Computed values

Crystal, Space group, Case, Functional, Remark, Isotropic hyperfine coupling constant of ⁶⁷Zn [MHz], ⁶⁷Zn dipolar hyperfine coupling T (A∥ = a_iso + 2T) [MHz]
wurtzite ZnO, P63mc, "carbon dopant on an oxygen site, charge +1, spin 3/2, about C3v symmetry, nucleus: Zn with 4 O at 1.97 Å, 3.24 Å from the atom with the most spin", r2SCAN on HSE06 geometries, this charge is never the stable one; the isotropic part lacks core polarization, -2.06, 0.11
InGaZnO4, P2/m, "technetium dopant on a gallium site, Ga and Zn ordered in rows, charge +2, spin 1, about Cs symmetry, nucleus: Zn with 4 O at 1.93 to 2.05 Å, 3.29 Å from the atom with the most spin, mean of 2 alike", PBEsol on HSE06 geometries, the isotropic part lacks core polarization, 6.12, 0.26
4H-SiC, -, "zinc dopant on a silicon site, 4H polytype, charge -1, spin 1/2, on the hexagonal site of Si, about Cs symmetry, nucleus: Zn with 4 C at 2.00 to 2.17 Å, part of the defect, 2.17 Å from the atom with the most spin", hybrid DFT (HSE06), the isotropic part lacks core polarization, -36.9, 10.9
diamond cubic Si, -, "substitutional antimony impurity complexed with a substitutional zinc impurity, charge 0, spin 1/2, about Cs symmetry, nucleus: Zn with 3 Si at 2.32 to 2.40 Å and 1 Sb at 2.57 Å, part of the defect, 2.39 Å from the atom with the most spin", r2SCAN on HSE06 geometries, probably depends on the cell's size; the isotropic part lacks core polarization, -13.3, 8.99